Simulation summary

otherwise H-covered Si(001)-2×1, reaction GeH3C4H9(g) → GeH2C4H9* + H* (dissociative adsorption) at the two atoms of one dimer (bare Si and bare Si), 2.36 nm² cell by r2SCAN+rVV10 => saddle-point distance R(Ge···Si) of the bond formed in the reaction 3.09 Å, saddle-point distance R(H···Si) of the bond formed in the reaction 1.61 Å, saddle-point distance R(Ge···H) of the bond broken in the reaction 1.78 Å